## body-centered cubic Li (100) on top of rhombohedral FeBO3 (10-14)
r²SCAN+rVV10 results
minimum interfacial distance: 1.72 Å
interfacial dipole energy: -2.69 eV

## Pt (111)/ThO2 (111)
r²SCAN+rVV10 results
film–substrate separation: 2.35 Å

## hexagonal PdTe (10-10) on top of orthorhombic Fe3Al2Si4 (010)
r²SCAN+rVV10 results
work per unit area to separate the interface into two free surfaces: 2.43 J/m^2
minimum interfacial distance: 2.44 Å
contact potential difference (CPD): 0.90 eV

## cubic ScAl3 (100) on top of tetragonal MgH2 (100)
r²SCAN+rVV10 results
minimum interfacial distance: 1.83 Å
interfacial dipole energy: -0.12 eV